Simulation summary

| Formula | Space group | System | Method | Remark | Result |
|---|---|---|---|---|---|
| monoclinic hafnium dioxide | - | Ir atom occupying a Hf lattice site (Ir_Hf), charge +2, spin 3/2, about C1 symmetry, nucleus: O with 1 Ir at 1.86 Å and 2 Hf at 2.17 to 2.23 Å, 1.86 Å from the atom with the most spin | DD-PBE0 on HSE06 geometries | the ground state is unsure | isotropic part of the ¹⁷O hyperfine tensor -8.18 MHz; anisotropic ¹⁷O hyperfine coupling constant b (A∥ = a + 2b) 8.58 MHz; quadrupolar coupling constant χ of oxygen-17 -5.34 MHz; N↑ − N↓ in the atom's Voronoi cell 0.292 electrons |
| α-aluminium oxide | R3̄c, #167 | Ge atom occupying an Al lattice site next to a Zr atom occupying an Al lattice site (Ge_Al–Zr_Al), charge +1, spin 1/2, about C3 symmetry, nucleus: O with 4 Al at 1.86 to 1.98 Å, 4.89 Å from the atom with the most spin, mean of 3 alike | r²SCAN on HSE06 geometries | this charge is never the stable one; in a test radical the isotropic part was over 25% off the all-electron value | isotropic part of the ¹⁷O hyperfine tensor -4.04 MHz; anisotropic ¹⁷O hyperfine coupling constant b (A∥ = a + 2b) -0.98 MHz |
| monoclinic zirconium oxide | - | C atom occupying an O lattice site next to a Sr atom occupying a Zr lattice site (C_O–Sr_Zr), charge -1, spin 1/2, on the O site with 3 Zr at a mean 2.09 Å, about C1 symmetry, nucleus: O with 3 Zr at 2.04 to 2.16 Å, 2.73 Å from the atom with the most spin | r²SCAN on HSE06 geometries | in a test radical the isotropic part was over 25% off the all-electron value | isotropic part of the ¹⁷O hyperfine tensor -11.1 MHz; anisotropic ¹⁷O hyperfine coupling constant b (A∥ = a + 2b) -4.23 MHz |
| MgO | Fm-3m | B on Mg's site next to N on O's site, charge -1, spin 1/2, about Cs symmetry, nucleus: O with 5 Mg at 1.97 to 2.05 Å, 2.89 Å from the atom with the most spin | DD-PBE0 on HSE06 geometries | this charge is never the stable one | isotropic part of the ¹⁷O hyperfine tensor -34.5 MHz; anisotropic ¹⁷O hyperfine coupling constant b (A∥ = a + 2b) -4.37 MHz; quadrupolar coupling constant χ of oxygen-17 1.66 MHz; N↑ − N↓ in the atom's Voronoi cell 0.039 electrons |
| alpha-quartz SiO2 | P3221 | Hf on Si's site next to S on O's site, charge +1, spin 1/2, about C1 symmetry, nucleus: O with 2 Si at 1.60 to 1.62 Å, 3.05 Å from the atom with the most spin, the higher in isotropic coupling's size of 2 such | DD-PBE0 on HSE06 geometries | - | isotropic part of the ¹⁷O hyperfine tensor -2.44 MHz; anisotropic ¹⁷O hyperfine coupling constant b (A∥ = a + 2b) -1.82 MHz; quadrupolar coupling constant χ of oxygen-17 -5.17 MHz; N↑ − N↓ in the atom's Voronoi cell 0.010 electrons |
| zircon-type hafnium(IV) silicate | - | F atom occupying an O lattice site next to an Y atom occupying a Hf lattice site (F_O–Y_Hf), charge -1, spin 1/2, about Cs symmetry, nucleus: O with 1 Si at 1.64 Å and 2 Hf at 2.12 to 2.18 Å, 2.88 Å from the atom with the most spin | r²SCAN on HSE06 geometries | this charge is never the stable one; in a test radical the isotropic part was over 25% off the all-electron value | isotropic part of the ¹⁷O hyperfine tensor -68.5 MHz; anisotropic ¹⁷O hyperfine coupling constant b (A∥ = a + 2b) -7.73 MHz |
| rutile TiO2 | P42/mnm | F on O's site next to F on O's site, charge 0, spin 1, about C2 symmetry, nucleus: O with 3 Ti at 1.86 to 2.03 Å, 2.03 Å from the atom with the most spin, mean of 2 alike | DD-PBE0 on HSE06 geometries | - | isotropic part of the ¹⁷O hyperfine tensor 2.47 MHz; anisotropic ¹⁷O hyperfine coupling constant b (A∥ = a + 2b) -1.12 MHz; N↑ − N↓ in the atom's Voronoi cell 0.013 electrons |
| cubic Y2O3 | Ia-3 | vacancy of O next to a vacancy of Y, charge -2, spin 1/2, on the Y site with 6 O at a mean 2.28 Å, about C1 symmetry, nucleus: O with 4 Y at 2.25 to 2.35 Å, 2.35 Å from the atom with the most spin | DFT-HSE06 | - | isotropic part of the ¹⁷O hyperfine tensor -11.5 MHz; anisotropic ¹⁷O hyperfine coupling constant b (A∥ = a + 2b) -2.57 MHz; quadrupolar coupling constant χ of oxygen-17 0.49 MHz; asymmetry parameter of the electric-field-gradient (EFG) tensor 0.74; N↑ − N↓ in the atom's Voronoi cell 0.044 electrons; l = 0 projected spin population in the atom's PAW sphere 0.001 electrons |
| hafnium zirconate | Pc, #7 | Sc atom occupying a Hf lattice site next to a Ta atom occupying a Hf lattice site (Sc_Hf–Ta_Hf), polar orthorhombic phase, Hf and Zr in alternate (001) planes, charge -1, spin 1/2, about C1 symmetry, nucleus: O with 1 Ta at 2.13 Å, 2 Zr at 2.15 to 2.24 Å and 1 Hf at 2.25 Å, 2.13 Å from the atom with the most spin | DD-PBE0 on HSE06 geometries | - | isotropic part of the ¹⁷O hyperfine tensor 1.18 MHz; anisotropic ¹⁷O hyperfine coupling constant b (A∥ = a + 2b) -3.49 MHz; quadrupolar coupling constant χ of oxygen-17 0.88 MHz; N↑ − N↓ in the atom's Voronoi cell 0.040 electrons |
| hexagonal lanthanum(III) oxide | P3̄m1, #164 | Zr atom occupying a La lattice site next to an O monovacancy (Zr_La–V_O), charge -2, spin 3/2, on the O site with 4 La at a mean 2.39 Å, about C3v symmetry, nucleus: O with 5 La at 2.44 to 2.80 Å, 5.24 Å from the atom with the most spin, mean of 3 alike | DD-PBE0 on HSE06 geometries | - | isotropic part of the ¹⁷O hyperfine tensor 0.95 MHz; anisotropic ¹⁷O hyperfine coupling constant b (A∥ = a + 2b) 0.15 MHz; quadrupolar coupling constant χ of oxygen-17 0.88 MHz; N↑ − N↓ in the atom's Voronoi cell -0.004 electrons |
| tetragonal zirconium(IV) silicate | I4₁/amd, #141 | H in an interstitial position next to H in an interstitial position (Hᵢ–Hᵢ), charge -1, spin 1/2, about C1 symmetry, nucleus: O with 1 Si at 1.61 Å and 2 Zr at 2.18 to 2.19 Å, 2.19 Å from the atom with the most spin | PBEsol on HSE06 geometries | this charge is never the stable one | isotropic part of the ¹⁷O hyperfine tensor 4.27 MHz; anisotropic ¹⁷O hyperfine coupling constant b (A∥ = a + 2b) -0.88 MHz; quadrupolar coupling constant χ of oxygen-17 -2.53 MHz; N↑ − N↓ in the atom's Voronoi cell 0.021 electrons |
| wurtzite zinc monoxide | P6₃mc, #186 | Re atom occupying a Zn lattice site (Re_Zn), charge +3, spin 1, about C3v symmetry, nucleus: O with 3 Zn at 1.98 to 1.99 Å and 1 Re at 2.10 Å, 2.1 Å from the atom with the most spin | r²SCAN on HSE06 geometries | in a test radical the isotropic part was over 25% off the all-electron value | isotropic part of the ¹⁷O hyperfine tensor -1.32 MHz; anisotropic ¹⁷O hyperfine coupling constant b (A∥ = a + 2b) 1.34 MHz |